Crystal  Space group  System  expt.  Method  Result
rhombohedral SbAlPAs  R3m  -  -  DFT (LDA)  softest optical mode frequency at q = 0 (negative if unstable) 42.37 cm-1
trigonal InGaSb<sub>2</sub>  P3m1  [11-20], [1-100] shear strain component = +3%  unstrained Ga0.5In0.5Sb (alloy, F-43m): band gap 0.43 eV  DFT-PBEsol  theoretical bandgap energy 0.00 eV